Computed values

With DFT (LDA), we obtain for Ca2BN2H (R-3m) a ΔEf of -1.33 eV/atom.
Calculations on CaLa2TiO6 (C2/m) with hybrid DFT (HSE06) yield a ΔEf of -3.44 eV/atom.